Calculated properties

| Formula | Symmetry | System | Theory | Result |
|---|---|---|---|---|
| orthorhombic CeMg₈Ni | Immm, #71 | - | r2SCAN | computed band gap Eg 0.00 eV |
| orthorhombic TlHgBr₃ | Pnma, #62 | - | r2SCAN+rVV10 | E_form -0.70 eV/atom |
| MgIn2Se4 | I-42m | - | HSE06 | computed band gap Eg 1.99 eV |
| orthorhombic Mn₂C | Pnnm, #58 | double counting: fixed, kelvin: 600 | PBEsol+DMFT at 600 K with a fixed double counting, paramagnetic | DMFT gap in the paramagnetic phase 0.0 eV; maximum persistent local magnetic moment along one axis in the paramagnetic state (DMFT) 1.9 Bohr magnetons; maximum root-mean-square z component of the instantaneous local moment in DMFT 2.66 Bohr magnetons |